Simulation summary

With r2SCAN+rVV10, we obtain for vysotskite (PdS) (#84) a D$_{calc}$ of 6.69 g/cm^3, an energy relative to the most stable decomposition products of -128 meV/atom and an E$_{coh}$ of 4.23 eV per atom. Experimentally, it has a density of 6.7 g/cm³ (tetragonal, 298 K) and a cohesive energy of 3.8 eV per atom.
Calculations on Cd24 Co1 O32 Zn7 (#8) with r²SCAN yield a D$_{calc}$ of 6.44 g/cm^3, an energy relative to the most stable decomposition products of 64 meV/atom, an E$_{coh}$ of 3.33 eV per atom and a DOS at the Fermi level of 0.10 per eV per atom.
With r²SCAN, we obtain for Fe1 O56 Pt15 Sc16 (#166) a D$_{calc}$ of 8.01 g/cm^3 and an E$_{coh}$ of 5.73 eV per atom.
Calculations on Ba1 O6 Te2 (#63) with r²SCAN yield a D$_{calc}$ of 6.14 g/cm^3, an energy relative to the most stable decomposition products of -24 meV/atom and an E$_{coh}$ of 4.31 eV per atom.
With r2SCAN+rVV10, we obtain for PbNb12Se16 (P-1) a D$_{calc}$ of 7.09 g/cm^3, an energy relative to the most stable decomposition products of 13 meV/atom, an E$_{coh}$ of 5.38 eV per atom and a DOS at the Fermi level of 0.16 per eV per atom.
Calculations on Mn7Si3O14 (P21) with r²SCAN yield a D$_{calc}$ of 4.25 g/cm^3, an energy relative to the most stable decomposition products of 54 meV/atom and an E$_{coh}$ of 5.52 eV per atom.
With r2SCAN+rVV10, we obtain for As1 Rb1 (#19) a D$_{calc}$ of 3.94 g/cm^3, an energy relative to the most stable decomposition products of -22 meV/atom and an E$_{coh}$ of 2.52 eV per atom.
With r²SCAN, we obtain for pyrochlore Y$_{2}$V$_{2}$O$_{7}$ a D$_{calc}$ of 5.21 g/cm^3, an energy relative to the most stable decomposition products of 47 meV/atom, an E$_{coh}$ of 6.64 eV per atom and a DOS at the Fermi level of 0.08 per eV per atom.
Calculations on Hg1 Pd5 Se1 (#123) with r²SCAN yield a D$_{calc}$ of 11.62 g/cm^3, an energy relative to the most stable decomposition products of -18 meV/atom, an E$_{coh}$ of 3.59 eV per atom and a DOS at the Fermi level of 0.33 per eV per atom.
With r²SCAN, we obtain for As4 Ca1 Cu2 La2 Pb2 (#164) a D$_{calc}$ of 6.96 g/cm^3, an energy relative to the most stable decomposition products of 137 meV/atom, an E$_{coh}$ of 4.00 eV per atom and a DOS at the Fermi level of 0.73 per eV per atom.
With r²SCAN, we obtain for IrPt (R-3m) a D$_{calc}$ of 21.84 g/cm^3, an energy relative to the most stable decomposition products of 93 meV/atom, an E$_{coh}$ of 6.31 eV per atom and a DOS at the Fermi level of 1.23 per eV per atom.
Calculations on YInSe3 (Cmc21) with rev-vdW-DF2 yield a D$_{calc}$ of 4.99 g/cm^3 and an energy relative to the most stable decomposition products of 35 meV/atom.
Calculations on Cd1 Zn2 (#225) with r²SCAN yield a D$_{calc}$ of 6.78 g/cm^3, an E$_{coh}$ of 1.11 eV per atom and a DOS at the Fermi level of 0.334 per eV per atom.
Calculations on Ta1 Tc1 (#221) with r²SCAN yield a D$_{calc}$ of 14.52 g/cm^3, an energy relative to the most stable decomposition products of -181 meV/atom, an E$_{coh}$ of 7.69 eV per atom and a DOS at the Fermi level of 0.21 per eV per atom.
Calculations on Li2 N5 Ta3 (#12) with PBEsol yield a D$_{calc}$ of 10.64 g/cm^3, an energy relative to the most stable decomposition products of 6 meV/atom and a DOS at the Fermi level of 0.16 per eV per atom.
Calculations on Sc6S5 (R-3m) with r²SCAN yield a D$_{calc}$ of 3.46 g/cm^3, an energy relative to the most stable decomposition products of 65 meV/atom, an E$_{coh}$ of 5.41 eV per atom and a DOS at the Fermi level of 0.50 per eV per atom.